We ran ωB97M-V//ωB97X-D3(BJ) on gaseous PtF2 (name: platinum difluoride) and found that its lowest-energy spin multiplicity is 3.
We ran r2SCAN+rVV10 on a free-standing (111) film of 8 cation layers cut from monoclinic (P21/c) HfO2 (in-plane lattice relaxed, with areas as cut, bare) (remark: not checked against measurements; the k-mesh can miss a band edge) and found that its χ (bulk CBM, two-surface average) is 2.82 eV.
When bis(ethylcyclopentadienyl)ruthenium adsorbed on a full inhibitor layer of trichloro(propyl)silane (bound by Si(nPr)Cl3 + H* → SiC3H7Cl2* + HCl; 2.6 per nm²), less one molecule per cell, on amorphous Si3N4 surface with 4.3 NH2 nm⁻² and 4.3 NH nm⁻² (in-plane cell area 1.16 nm², pressure of the gas 10 Pa) is calculated with transition-state theory on ωB97M-V//r2SCAN+rVV10 (remark: not checked against measurements; one patch of a glass that a learned potential made; the slab has a lower form; with estimated vibrations), the log10(θ) at adsorption-desorption equilibrium for the intact molecule, 250 °C, reactions ignored is -6.6.
When an O atom (bonded to 1 In, 1 Ga and 1 Zn; to 2 In, 1 Ga and 1 Zn without the defect; 1.60 Å from the defect) at interstitial H (charge -1; as a hydroxyl; nearest metals Ga at 2.3 Å, Zn at 2.5 Å, Zn at 2.6 Å, In at 3.0 Å and Zn at 3.1 Å) in amorphous InGaZnO4 quenched at 3 K/ps is calculated with HSE06 on r2SCAN geometries (remark: such values missed their lab check; a learned potential made the glass; it may ionize in a larger cell; metals trap two of the electrons, and in HSE06 such forms are almost never as stable as charge +1; the sign means little, as η is near 1), the ¹⁷O quadrupole coupling constant (C_Q) is -3.90 MHz.
We ran hybrid DFT (HSE06) on C on O's site next to interstitial F in α-quartz SiO2 (space group P3221) (in its lowest form at each charge) (remark: not checked against measurements) and found that its relaxation volume of the defect with charge +1, electron chemical potential at the VBM is 12.8 Å³, its trace of the relaxation volume tensor for q = +1, EF at the CBM is 29.7 Å³, its strain derivative of the defect formation energy, dE_f/dε, for biaxial tension in the (001) plane, q = +1, EF at the VBM is -43 meV/%, its strain derivative of the defect formation energy for uniaxial stress along [100] (tensile strain positive), charge state +1, EF at the VBM, minimum over defect orientations is -35 meV/% and its max. dE_f/dε over orientations (uniaxial stress ∥ [100], tensile ε > 0, q = +1, EF = E_VBM) is -12 meV/%.
When MoO2Cl2 adsorbed on a full inhibitor layer of butanal (bound by butanal → C4H7O* + H*; 3.8 per nm²) on bare TiSi2(001) in the C54 phase (cell footprint 1.57 nm²) is calculated with transition-state theory on rev-vdW-DF2//r2SCAN+rVV10 (remark: not checked against measurements; other bonds change too; the reference layer relaxed to a lower form; the slab has a lower form; with estimated vibrations), the activation energy for molecular desorption from the Arrhenius equation at 400 °C is 1.65 eV, the 250 °C rate constant for desorption as the intact molecule, as log10(k/s⁻¹) is 2.0, the 400 °C rate constant for desorption as the intact molecule, as log10(k/s⁻¹) is 5.6 and the 550 °C rate constant for desorption as the intact molecule, as log10(k/s⁻¹) is 7.8.
When the gas-phase reaction SnMe3(NiPr2) → SnMe3 + NiPr2 is calculated with a collision-limit estimate on ωB97M-V//PBE0-D3(BJ) (remark: not checked against measurements), the upper-limit estimate of log10(k∞ / s⁻¹) at T = 200 °C is -9.0, the upper-limit estimate of log10(k∞ / s⁻¹) at T = 300 °C is -4.0 and the upper-limit estimate of log10(k∞ / s⁻¹) at T = 400 °C is -0.5.
We ran RPBE//rev-vdW-DF2 on Al(CH3)3F on the (111) surface of molybdenum (remark: the same calculation in rev-vdW-DF2 missed its lab check; some starts fell apart, so it may be short-lived) and found that its reaction energy to form it from solid aluminum and gaseous CH4, HF and H2 is -0.08 eV.
We ran r2SCAN+rVV10 on wurtzite AlN with Lu on 33.3% of the cation sites ((0001) film at +2% biaxial strain, one quasi-random Al32Lu16N48 cell) (remark: this method missed its lab check) and found that its thickness-mode electromechanical coupling coefficient kt² is 23.4 %.
We ran DFT (r2SCAN) on a Zn atom (bonded to 4 O and 1 H; to 4 O without the defect; 2.06 Å from the defect) at interstitial H (charge -1; as H on metal; nearest metals Ga at 1.6 Å, Zn at 2.0 Å, Zn at 2.1 Å, Zn at 3.2 Å and Zn at 3.3 Å) in amorphous In-Ga-Zn oxide (In:Ga:Zn = 1:3:6) (remark: such values missed their lab check; a learned potential made the glass; usually not the lowest form at this charge) and found that its ⁶⁷Zn quadrupolar coupling constant C_Q is -11.6 MHz and its EFG tensor asymmetry is 0.58.
When the band of the Si-H stretch of SiH bonded to four Si (one mode per cell) at the reacting site after the step Si2H6(g) → Si2H5* + H* (at an adatom and the nearest rest atom (bare Si and bare Si)) on clean Si(111)-2×2 with adatoms (1.5 nm² cell) is calculated with DFT (PBEsol) (remark: the product may have lower forms), the harmonic frequency ω is 2054 cm⁻¹.
We ran r2SCAN on r2SCAN+rVV10 geometries on an N atom (in C2H6N; bonded to 2 C, and to Ru of the surface) of reacted Sn(NMe2)4 (split into C6H18N3Sn (on Ru) and C2H6N (on Ru)) on Ru(0001) with one hcp-bound O atom per four top-layer Ru atoms (2×2 periodicity) (surface coverage 0.99 nm⁻²) (remark: other products may be lower) and found that its ground-state QTAIM charge of N is -1.05 e, its final-state Bader charge of N, including the core-hole charge is -1.12 e and its gain in QTAIM electron population of the adsorbate due to the core hole (exaggerates the charge transfer) is 0.82.
We ran r2SCAN+rVV10 on the ligand transfer F* + SnCl4 → Cl* + SnFCl3, which hands Cl to a top Al atom (originally bonded to 2 O and 2 F) on amorphous Al2O3 surface with an F coverage of 7.2 nm⁻² (simulation cell with a 1.11 nm² cross-section parallel to the surface) (remark: one patch of a glass that a learned potential made; the surface is metastable, as it has a lower form) and found that its transition-state Bader charge of the reacting F atom is -0.84 e, its transition-state Bader charge of the reacting Sn atom is 2.25 e and its transition-state Bader charge of the reacting Cl atom is -0.73 e.
We ran ωB97M-V//PBE0-D3(BJ) on the gas-phase reaction Hf(MeCp)(OtBu)3 → Hf(MeCp)(OtBu)2 + OtBu (remark: not checked against measurements) and found that its BDE at 298 K is 482.8 kJ mol⁻¹, its reaction Gibbs energy, ΔrG, at T = 298 K and p = 1 bar is 423 kJ mol⁻¹, its reaction Gibbs energy, ΔrG, at T = 500 K and p = 1 bar is 379 kJ mol⁻¹ and its reaction Gibbs energy, ΔrG, at T = 700 K and p = 1 bar is 335 kJ mol⁻¹.
We ran DFT (PBEsol) on cobalt metal (space group P63/mmc) (constant hydrostatic P = −2 GPa, tension ∥ [2-1-10], other σij relaxed, σ and ε referenced to the state under P alone) and found that its interatomic distance for the most elongated Co–Co neighbor pair under 8.4% tensile strain is 2.670 Å and its interatomic distance for the most elongated Co–Co neighbor pair under 10% tensile strain is 2.711 Å.
We ran optB88-vdW//r2SCAN+rVV10 on the reaction H2 → H* + H* (on the surface's metal atoms) on W(110) + (2×1)-O(3-fold hollow) at θ = 1/2 (cell footprint 1.13 nm²) (remark: not checked against measurements) and found that its reaction energy to the adsorbed products, relative to the separated reactants is -0.78 eV.